compound, case, method, remark, stable charge state across the GaAs band gap [e]
H interstitial near the interface between Al₂O₃ and As-terminated GaAs(001), "3.5 Å into the amorphous Al2O3 from interface 2, the lower As-terminated (001) face of GaAs against Al2O3, bonded to 1 O at charge +1, bonded to 1 Al at charge -1", TASK, one site in one model; shallow levels aren't counted; its depth differs with its charge, -1